formula & space group & system & functional & remark & result \\
\hline
ordered Sn$_{0.5}$Ge$_{0.5}$Te & R$\bar{3}$m & (11$\bar{2}$0)-plane biaxial strain: +1% & MACE-MPA-0 (machine-learned potential) & - & elastic strain energy 1.524 meV per atom; average in-plane stress (σ$_{xx}$ + σ$_{yy}$)/2 (tensile > 0) 0.813 GPa \\
vacancy-ordered double perovskite Rb$_2$SeBr$_6$ & - & - & SCAN & - & calculated E$_g$ 2.00 eV \\
ZrMoGeSi3 & Amm2 & -0.75% uniaxial strain along [100] & DFT-PBEsol & - & longest Mo–neighbour distance in the first coordination sphere 2.749 angstrom; avg. transverse strain ε$_T$ 0.123 % \\
carbon & - & free-standing 2D crystal, uniaxially strained in-plane by -1%, normal to a shortest lattice vector & PET-OMAD-S (machine-learned potential) & - & lowest ω$_{opt}$(Γ) (< 0 if imaginary) 871.4 cm-1 \\
SnLi$_3$C$_2$ & Imm2 & at 8 gigapascals & DFT-PBE & - & lattice parameter a 3.721 angstrom; lattice parameter b 5.301 angstrom; lattice constant c 16.80 angstrom; mass per unit volume 3.278 g/cm^3; average nearest-neighbour interatomic distance 1.900 angstrom; shortest center-to-vertex distance in the Li coordination polyhedron 2.008 angstrom \\
ordered Mg$_{0.5}$Zn$_{0.5}$WO$_4$ & P2 & - & optB88-vdW & doubtful: it includes the strain energy of another functional's geometry & ΔE$_f$ -2.49 eV/atom \\
trigonal lithium hexafluorozirconate & - & - & DFT (r2SCAN) & doubtful & m$_h$* (harmonic average over directions) 2.245 m_e \\
SnMgLi$_2$ & Fm$\bar{3}$m & - & DFT-PBEsol & - & calculated E$_g$ 0.00 eV \\